Calculated properties

a-In-Ga-O (cation ratio In:Ga = 2:1), O atom (bonded to 3 In; to 2 In and 1 Ga without the defect; 3.82 Å from the defect) at an O vacancy holding one H (charge -1; as H on metal; the missing O was bonded to 2 In and 2 Ga; nearest metals In at 1.6 Å, In at 2.0 Å, Ga at 2.2 Å, Ga at 3.0 Å and Ga at 3.3 Å); r2SCAN (remark: not checked against measurements; a learned potential made the glass; it may ionize in a larger cell; metals trap two of the electrons, and in HSE06 such forms are almost never as stable as charge +1; includes a lasting rearrangement of the glass; without the cell's charged background, about 0.2 eV higher per unit of positive charge; with the core hole its sign may differ); initial-state O 1s binding-energy shift (relative to its element's mean in the defect-free film) -0.32 eV; initial-state O 1s binding-energy shift (relative to the same atom without the defect) 0.23 eV
reaction HI* → H* + I* on Ru(0001) precovered with 2.5 acac per nm², 1.59 nm² cell, acac: acetylacetonate; harmonic transition-state theory on r2SCAN+rVV10//rev-vdW-DF2 (remark: the same calculation in rev-vdW-DF2 missed its lab check on clean surfaces' barriers; the layer rearranges into a higher form than its reference, and a lower one may exist; a lower path, on which other bonds change too, may exist; the saddle is mainly another motion than the bond's breaking); log10 of the backward rate constant in s⁻¹ (300 °C, per site at unit coverages) -12.4
zirconium carbide (Fm$\bar{3}$m, No. 225), point defect Zn$_{i}$; r2SCAN; Bader charge of Zn 0.42 e; magnetic moment of Zn 0 μB; relaxation volume 17.3 Å³; shortest Zn-C distance 2.05 Å; shortest Zn-Zr distance 2.35 Å
bare silicon (100) with p(2×2) dimer buckling, one impact of a neutral 25 eV Kr atom, incidence: normal, aim offset: 0.1 Å from the highest Si, impact parameters: 0.10 Å (Si, top) and 1.82 Å (Si, 1.4 Å below top), slab: 0 K, depth origin: highest host atom (negative = above); r2SCAN molecular dynamics (remark: one trajectory, not a mean); depth of the projectile (at 1.3 fs) -3.90 Å; depth of the projectile (at 9.9 fs) -3.25 Å; depth of the projectile (at 18.5 fs) -2.60 Å; depth of the projectile (at 27.4 fs) -1.96 Å; depth of the projectile (at 37.3 fs) -1.32 Å; depth of the projectile (at 51.5 fs) -0.69 Å
the aqueous cleavage of the Si-Ge bond of Si(OH)3-Ge(SiH3)3 (a cluster model of SiGe) by OH⁻, 3 further explicit waters, etchant at 1 mol/L, associative path; PBE0-D3(BJ)/SMD//B3LYP-D4 (remark: this method missed its lab check); Gibbs energy of the reactant complex relative to the separated reactants (25 °C) -23.1 kJ/mol; Gibbs energy of the first transition state relative to the separated reactants (Si-O forms and H transfer, 25 °C) 41.7 kJ/mol; Gibbs energy of the first intermediate relative to the separated reactants (adduct, 25 °C) 0.5 kJ/mol; Gibbs energy of the second intermediate relative to the separated reactants (with the bond broken and a new group on the center, 25 °C) -65.0 kJ/mol; Gibbs energy of the third transition state relative to the separated reactants (H transfer, 25 °C) -42.0 kJ/mol; Gibbs energy of the product complex relative to the separated reactants (25 °C) -75.4 kJ/mol
initially clean Cu(111) with 13.7 O atoms added per nm², recoil ejection of O from the surface, outermost O atom with 3 O-Cu bonds to the surface, recoil along the outward surface normal, 0.66 nm² cell, 0 K; r2SCAN+rVV10 on r2SCAN geometries (remark: the same calculation in r2SCAN missed its lab check on differences between elements' cohesive energies); frozen-atom removal energy (to take neutral O far away with every atom frozen) 6.65 eV
AlN(10$\bar{1}$0) passivated with one NH$_{2}$ group per top-layer Al and one H atom per top-layer N, reaction N-H* + BCl3 → N-BCl2* + HCl (first ligand exchange), slab area 0.93 nm² per cell; r2SCAN+rVV10 (remark: this method missed its lab check on barriers); activation barrier (from the adsorbed state) 0.28 eV; transition-state energy (relative to the separated reactants) -1.45 eV; reverse barrier (from an intermediate) 0.22 eV
the reaction Ir(cyclo[CCHCHCHCH])(CH2CHCHCH2)* → Ir(CH2CHCHCH2)* + cyclo[CCHCHCHCH]* on Ir(100); r2SCAN+rVV10//rev-vdW-DF2 (remark: the same calculation in rev-vdW-DF2 missed its lab check; an adsorbate's ring lies on the surface, and has nearly left its metal); activation barrier from the adsorbed reactant 0.78 eV
Si dangling bond back-bonded to three Si atoms near the HfSiO$_{4}$/Si(001) interface, 0.6 Å into the Si from interface 1, the upper (001) face of Si against HfSiO4, total charge 0, reaction: Si• + H2S → Si-SH + H; r2SCAN+rVV10 (remark: one path at one site in one model; the released atom ends up bonded, not free; an end point may not be fully relaxed; the path dips below its start; not checked against measurements); reaction energy (final less initial state) 0.20 eV
hydroxylated anatase TiO$_{2}$(001), OH_t density = 4.7 nm⁻² (t = terminal), reaction (O)2Ti(NMe2)2* + H2O → (O)2Ti(NMe2)(OH)* + HNMe2 (co-reactant's ligand exchange; following O-H* + Ti(NMe2)4 → O-Ti(NMe2)3* + HNMe2 and then O-H* + O-Ti(NMe2)3* → (O)2Ti(NMe2)2* + HNMe2; the grafted Ti is bonded to two O of the surface), periodic surface cell, 1.28 nm²; ωB97M-V//r2SCAN+rVV10 (remark: r2SCAN+rVV10 missed its lab check on barriers; other bonds change too; the starting fragment isn't quite the equation's); activation barrier (from the adsorbed state) 0.85 eV
uncovered (110) face of molybdenum, band of the symmetric Mo-C stretch of CH2 bonded to C and three Mo (mixed with the skeletal bend at Mo bonded to C and 10 Mo; one mode per cell) at the reacting site after the step Et* → CH2=CH2* + H* (earlier: Et is adsorbed alone), supercell cross-section 1.1 nm²; rev-vdW-DF2 (remark: such values missed their lab check in r2SCAN+rVV10; the product may have lower forms); harmonic wavenumber 386 cm-1
beta-gallium(III) oxide, N$_{O}$-Zn$_{Ga}$, charge +3, spin 1/2, on the Ga site with 4 O at a mean 1.84 Å and the O site with 3 Ga at a mean 1.91 Å, about Cs symmetry, nucleus: Zn with 3 O at 1.85 to 1.92 Å, part of the defect, 2.35 Å from the atom with the most spin; PBEsol on HSE06 geometries (remark: the isotropic part lacks core polarization); isotropic ⁶⁷Zn hyperfine coupling a -2.41 MHz; axial ⁶⁷Zn hyperfine coupling b (A∥ = a + 2b) 3.34 MHz
alpha-aluminum oxide, point defect Co$_{Al}$, M$_{tot}$ = 0 μ_B at q = 0, M$_{tot}$ = 1 μ_B at q = -1, metastable state at q = -1; DD-r2SCAN (remark: a lower electronic state was found; such values missed their lab check); relaxation energy (charge 0, from the geometry of charge -1) 1.68 eV; Huang Rhys factor (charge 0, from the geometry of charge -1) 23; effective phonon energy (charge 0, along the 0/-1 configuration coordinate) 67 meV; relaxation energy (charge -1, from the geometry of charge 0) 1.71 eV; Huang Rhys factor (charge -1, from the geometry of charge 0) 25; effective phonon energy (charge -1, along the 0/-1 configuration coordinate) 62 meV
HZO (Pc, No. 7), Ta$_{Hf}$-H$_{i}$, polar orthorhombic phase, Hf and Zr in alternate (001) planes, charge 0, atom: O with 1 Ta at 2.06 Å, 1 Hf at 2.08 Å and 1 Zr at 2.14 Å, 2.1 Å from the defect; r2SCAN ΔSCF (remark: such values missed their lab check); core-level O 1s binding-energy shift (relative to the same site in the perfect crystal) 0.41 eV; core-level O 1s binding-energy shift (relative to the mean over O's sites in the perfect crystal) 0.19 eV; initial-state part of the O 1s shift (relative to the same site in the perfect crystal) 0.51 eV; final-state (screening) part of the O 1s shift (relative to the same site in the perfect crystal) -0.10 eV
oxygen vacancy near the a-La$_{2}$O$_{3}$/a-SiO$_{2}$ interface, 6.1 Å into the amorphous La2O3 from interface 1, total charge +2, reaction: H in the O vacancy + H on a nearby anion → the vacancy + H2; r2SCAN (remark: one path at one site in one model; the end is hardly a minimum; only H's modes are counted, with one too many at the saddle; not checked against measurements); zero-point correction to the forward barrier (with hydrogen) -0.033 eV; zero-point correction to the forward barrier (with deuterium) -0.024 eV; zero-point correction to the reverse barrier (with hydrogen) -0.008 eV; zero-point correction to the reverse barrier (with deuterium) -0.005 eV; zero-point correction to the reaction energy (with hydrogen) -0.026 eV; zero-point correction to the reaction energy (with deuterium) -0.018 eV
dissociation of adsorbed SiCl$_{4}$ into adsorbed SiCl$_{3}$ and Cl on O-covered, Si-terminated tetragonal WSi$_{2}$(112) (2.4 O nm⁻²), cell cross-section 1.24 nm^2; optB88-vdW//rev-vdW-DF2 (remark: the same calculation in rev-vdW-DF2 missed its lab check on clean surfaces' barriers; the surface itself rearranges; the layer has a lower arrangement that the search missed; counts from the reactant's rearranged layer; the top may be too high, as its layer is in a higher form than the reactant's); reverse activation barrier from the separately adsorbed products 2.72 eV
process NH$_{2}$OH + Ge(OH)(SiH$_{3}$)$_{3}$ → Ge(OH)(ONH$_{2}$)(SiH$_{3}$)$_{2}$ + SiH$_{4}$ in the aqueous phase, 1 M undissociated species in pure water, implicit solvent only; DLPNO-CCSD(T)/CBS//B3LYP-D4 plus ωB97M-V/SMD solvation (remark: checked against only a few measurements); Gibbs energy of reaction at 25 °C -15.0 kJ/mol
Al(CH$_{2}$CHCH$_{2}$)I$_{2}$(ads) → AlI$_{2}$(ads) + CH$_{2}$CHCH$_{2}$(ads) on NiAl(100) with Al termination; harmonic transition-state theory on optB88-vdW//rev-vdW-DF2 (remark: the same calculation in rev-vdW-DF2 missed its lab check on barriers); log10 of the forward rate constant in s⁻¹ (200 °C) 7.8; log10 of the forward rate constant in s⁻¹ (300 °C) 8.6; log10 of the forward rate constant in s⁻¹ (400 °C) 9.2; log10 of the reaction probability per collision from the gas (300 °C) 0.0
Si on Ga's site with added H near the interface of Si3N4 on the polar faces of GaN, d = 3.3 Å into GaN, interface 1: Ga-polar GaN(0001)/Si$_{3}$N$_{4}$; HSE06 (remark: one site in one model); net spin moment (charge state 0) 0.00 μB
P42/nmc tetragonal HfO$_{2}$ containing 3.12% calcium and 6.25% tantalum on the metal sites, 0 GPa, Hf$_{29}$Ta$_{2}$CaO$_{64}$ quasirandom supercell, single configuration; HSE06 on r2SCAN+rVV10 geometries (remark: not checked against measurements; the tetragonal cell is distorted, and is tetragonal only on average); calculated band gap (counting any defect levels) 5.4 eV
rhodium aluminide (Pm$\bar{3}$m, No. 221), vacancy-mediated migration of Cd, occupying the Al lattice site, associated with a missing Al atom; r2SCAN; Bader charge of Cd (in the lowest state) 0.33 e; magnetic moment of Cd (in the lowest state) 0 μB; relaxation volume (in the lowest state) 0.6 Å³; shortest Cd-Rh distance (in the lowest state) 2.64 Å; shortest Cd-Al distance (in the lowest state) 2.97 Å
1.3×10²¹ cm⁻³ S-doped SiC (polytype 4H, P63mc, Si-site dopant fraction 2.78%), periodic array of neutral dopants, site beside 4 C (hexagonal), at the undoped r2SCAN lattice, lowest competing form, moved to the site beside 4 C (quasi-cubic), site symmetry m; r2SCAN (remark: not checked against measurements); energy relative to the preferred form with site symmetry m 0.02 eV; mean nearest-neighbor distance of S 1.986 Å; shortest nearest-neighbor distance of S 1.805 Å; longest nearest-neighbor distance of S 2.517 Å; displacement of S from the lattice site 0.21 Å
SiO2 on the polar faces of 4H-SiC, C atom (bonded to 1 N at 1.47 Å and 3 Si at 1.87 to 1.90 Å; bonded to the added N; 0.7 Å into the 4H-SiC from the interface at the C face (000-1) of 4H-SiC) at a C dangling bond (backed by three Si) with added NH2 (charge 0; 0.6 Å into the amorphous SiO2 from the interface at the C face (000-1) of 4H-SiC) in a stack; r2SCAN ΔSCF on HSE06 geometries (remark: atoms' shifts narrowly missed their lab check; one small model of the interface); core-level C 1s binding-energy shift (relative to the mean line inside the 4H-SiC without the defect) 0.99 eV
uncovered (111) face of rhodium, band of the rock of CH3 bonded to two Rh (the higher in wavenumber of 2 such; one mode per cell) at the reacting site before the step Me* + H* → CH4 (earlier: CH4 dissociates at a bond to H), supercell cross-section 1.0 nm²; r2SCAN+rVV10; share of the named motion in the band 79 %